hexagonal CrV3S6 in P6322
functional: r²SCAN + spin-orbit coupling
magnetocrystalline anisotropy constant: -0.076 MJ/m³
E_MCA: -0.019 meV per magnetic atom

CsBaFe3F12 in C2/c
functional: r²SCAN + spin-orbit coupling
magnetocrystalline anisotropy constant: 0.015 MJ/m³
E_MCA: 0.0086 meV per magnetic atom

monoclinic Pd8Pt2Cu in C2/m
functional: r²SCAN + spin-orbit coupling
magnetocrystalline anisotropy constant: 1.34 MJ/m³
E_MCA: 0.14 meV per magnetic atom

tetragonal CoNiZn2 in I4/mmm
functional: r²SCAN + spin-orbit coupling
magnetocrystalline anisotropy constant: -0.56 MJ/m³
E_MCA: -0.17 meV per magnetic atom

rhombohedral Y2FeRu3 in R-3m
functional: r²SCAN + spin-orbit coupling
magnetocrystalline anisotropy constant: -0.77 MJ/m³
E_MCA: -0.50 meV per magnetic atom

cubic ScZrCoNi in F-43m
functional: r²SCAN + spin-orbit coupling
magnetocrystalline anisotropy constant: -0.11 MJ/m³
E_MCA: -0.021 meV per magnetic atom

vacancy-ordered double perovskite cesium hexachlorotechnetate
functional: r²SCAN + spin-orbit coupling
magnetocrystalline anisotropy constant: 0.0055 MJ/m³
E_MCA: 0.0091 meV per magnetic atom

cubic K2CuFeCl6 in Fm-3m
functional: r²SCAN + spin-orbit coupling
magnetocrystalline anisotropy constant: -0.050 MJ/m³
E_MCA: -0.073 meV per magnetic atom

tetragonal Sc2TiZn in P4/mmm
functional: r²SCAN + spin-orbit coupling
magnetocrystalline anisotropy constant: 0.017 MJ/m³
E_MCA: 0.0082 meV per magnetic atom

LaYCo4P4 in P4/mmm
functional: r²SCAN + spin-orbit coupling
magnetocrystalline anisotropy constant: -0.13 MJ/m³
E_MCA: -0.029 meV per magnetic atom

LiCrHfSe4 in P2/m
functional: r²SCAN + spin-orbit coupling
magnetocrystalline anisotropy constant: 0.024 MJ/m³
E_MCA: 0.024 meV per magnetic atom

fergusonite gadolinium niobate
functional: r²SCAN + spin-orbit coupling
magnetocrystalline anisotropy constant: 0.017 MJ/m³
E_MCA: 0.0079 meV per magnetic atom

orthorhombic Ti2CrIr5 in Pbam
functional: r²SCAN + spin-orbit coupling
magnetocrystalline anisotropy constant: 0.19 MJ/m³
E_MCA: 0.13 meV per magnetic atom
μ₀H_a: 1.5 T
dimensionless magnetic hardness (κ): 1.60
upper limit of the energy product: 18 kJ/m³

tetragonal CrPd5S in P4/mmm
functional: r²SCAN + spin-orbit coupling
magnetocrystalline anisotropy constant: 1.03 MJ/m³
E_MCA: 0.68 meV per magnetic atom

orthorhombic CoRu4Ir in Amm2
functional: r²SCAN + spin-orbit coupling
magnetocrystalline anisotropy constant: 0.17 MJ/m³
E_MCA: 0.084 meV per magnetic atom

orthorhombic Ni2CoSe2 in Ibam
functional: r²SCAN + spin-orbit coupling
magnetocrystalline anisotropy constant: 0.42 MJ/m³
E_MCA: 0.060 meV per magnetic atom

Cr2IrN in R3m
functional: r²SCAN + spin-orbit coupling
magnetocrystalline anisotropy constant: 1.41 MJ/m³
E_MCA: 0.20 meV per magnetic atom

orthorhombic Zr3Co2Rh in Cmmm
functional: r²SCAN + spin-orbit coupling
magnetocrystalline anisotropy constant: 0.044 MJ/m³
E_MCA: 0.014 meV per magnetic atom
μ₀H_a: 0.35 T
dimensionless magnetic hardness (κ): 0.75
upper limit of the energy product: 20 kJ/m³

tetragonal Mn3NiPt12 in P4/mmm
functional: r²SCAN + spin-orbit coupling
magnetocrystalline anisotropy constant: -2.31 MJ/m³
E_MCA: -0.85 meV per magnetic atom

tetragonal Ba3EuBr4F4 in P4mm
functional: r²SCAN + spin-orbit coupling
magnetocrystalline anisotropy constant: -0.041 MJ/m³
E_MCA: -0.074 meV per magnetic atom

tetragonal PtCrSnO6 in P42nm
functional: r²SCAN + spin-orbit coupling
magnetocrystalline anisotropy constant: 0.055 MJ/m³
E_MCA: 0.034 meV per magnetic atom

Zn3Fe2(SeO3)6 in P21/c
functional: r²SCAN + spin-orbit coupling
magnetocrystalline anisotropy constant: 0.082 MJ/m³
E_MCA: 0.10 meV per magnetic atom

cubic MnCoRuSn in F-43m
functional: r²SCAN + spin-orbit coupling
magnetocrystalline anisotropy constant: -0.76 MJ/m³
E_MCA: -0.14 meV per magnetic atom

CrMn2Ru in P4/mmm
functional: r²SCAN + spin-orbit coupling
magnetocrystalline anisotropy constant: 0.44 MJ/m³
E_MCA: 0.050 meV per magnetic atom
μ₀H_a: 1.3 T
dimensionless magnetic hardness (κ): 0.86
upper limit of the energy product: 149 kJ/m³